DFT results

compound  space group  system  method  result
Ta3Nb7  C2/m  +1% biaxial strain in the (010) plane  PBEsol  density of electronic states g(E) within roughly 0.2 eV on either side of the Fermi level 1.423 states/eV per atom; elastic strain energy 2.172 meV per atom; average of the two in-plane principal stresses (tension taken as positive) 1.819 GPa
sodium tetrafluoroaurate  P4/mmm, no. 123  -  HSE06  density of electronic states g(E) within roughly 0.2 eV on either side of the Fermi level 0.093 states/eV per atom